rhombohedral ZnTiCSe (space group #160) by DFT-PBE → formation energy per atom -0.02 eV atom⁻¹
orthorhombic HfSnSe4 (space group #65) by DFT-PBEsol → formation energy per atom -0.66 eV atom⁻¹
tetragonal BaAl2TiO6 (space group #123) by DFT-PBE → formation energy per atom -2.56 eV atom⁻¹
tetragonal CsV2P2 (space group #139) by MACE-MPA-0 (machine-learned potential) → formation energy per atom -0.54 eV atom⁻¹
trigonal ScIn2Al3N6 (space group #156) by vdW-DF-C09 (remark: doubtful: it includes the strain energy of another functional's geometry) → formation energy per atom -1.13 eV atom⁻¹
triclinic Li3FeB3O7 (space group #2) by PBE+U → formation energy per atom -2.55 eV atom⁻¹
tetragonal BaCu2Se2 (space group #139) by DFT-PBE → formation energy per atom -0.87 eV atom⁻¹
ScAlO3 (space group R32) by DFT-PBE (remark: doubtful: it includes the strain energy of another functional's geometry) → formation energy per atom -3.19 eV atom⁻¹
rhombohedral Sc2Pt8GaSb (space group #160) by MACE-MPA-0 (machine-learned potential) → formation energy per atom -0.59 eV atom⁻¹
InAl2As3 (space group P3m1) by PET-OMat-S (machine-learned potential) → formation energy per atom -0.37 eV atom⁻¹
hexagonal Ru3Ir (space group #187) by DFT-PBE → formation energy per atom -0.03 eV atom⁻¹
rutile IrO2 by DFT-r2SCAN (remark: doubtful: it includes the strain energy of another functional's geometry) → formation energy per atom -0.93 eV atom⁻¹; vs experiment: formation enthalpy = -0.8385 eV/atom (298.15 K)
cubic Ca4SiIBr3 (space group #215) by DFT (LDA) → formation energy per atom -1.36 eV atom⁻¹
monoclinic WNb3C2N2 (space group #6) by MACE-MPA-0 (machine-learned potential) → formation energy per atom -0.50 eV atom⁻¹
Cu3CTe (space group Amm2) by PET-OMat-S (machine-learned potential) (remark: doubtful) → formation energy per atom 0.59 eV atom⁻¹
trigonal ordered Ga0.5Al0.5N (space group #156), P3m1 order with 33% unlike pairs by revPBE → formation energy per atom -0.73 eV atom⁻¹
α-SnO by PBE+D3(BJ) → formation energy per atom -1.37 eV atom⁻¹; vs experiment: formation enthalpy = -280.71 kJ/mol (romarchite)
monoclinic LiCrO2 (space group #12) by DFT-PBEsol → formation energy per atom -2.14 eV atom⁻¹
AlB2-type WB2 (space group P6/mmm) by BLYP → formation energy per atom 0.06 eV atom⁻¹
Cs2Rb2Cl3Br (space group P4mm) by DFT-PBEsol (remark: doubtful: it includes the strain energy of another functional's geometry) → formation energy per atom -1.94 eV atom⁻¹
SrHfSb2Se2 (space group P4mm) by PET-OMat-S (machine-learned potential) → formation energy per atom -0.92 eV atom⁻¹
HgNSe3 (space group C2/m) by PBE+D3(BJ) → formation energy per atom 0.44 eV atom⁻¹
trigonal ordered Sn0.25Si0.75O2 (space group #143) by DFT (LDA) → formation energy per atom -2.72 eV atom⁻¹
rhombohedral ordered InP0.6As0.4 (space group #160) by DFT (LDA) (remark: doubtful: it includes the strain energy of another functional's geometry) → formation energy per atom -0.18 eV atom⁻¹
Cu3PS4 (space group Pm) by DFT-PBEsol → formation energy per atom -0.22 eV atom⁻¹
monoclinic Zr2PtNiSi4 (space group #6) by DFT (LDA) (remark: doubtful: it includes the strain energy of another functional's geometry) → formation energy per atom -0.73 eV atom⁻¹
NaNbS3 (space group R3c) by MACE-MPA-0+D3(BJ) (machine-learned potential) → formation energy per atom -0.95 eV atom⁻¹
TaVC2 (space group R-3m) by TPSS (remark: doubtful: it includes the strain energy of another functional's geometry) → formation energy per atom -0.60 eV atom⁻¹
orthorhombic Al2ScTaO7 (space group #65) by MACE-MPA-0 (machine-learned potential) → formation energy per atom -2.88 eV atom⁻¹
orthorhombic FeNbO4 (space group #65) by DFT-PBE (remark: not the ground state; doubtful: it includes the strain energy of another functional's geometry) → formation energy per atom -2.02 eV atom⁻¹
orthorhombic HfV6In6 (space group #65) by DFT-PBE → formation energy per atom 0.11 eV atom⁻¹
trigonal Ba2LaRu3O9 (space group #164) by DFT (LDA) → formation energy per atom -2.26 eV atom⁻¹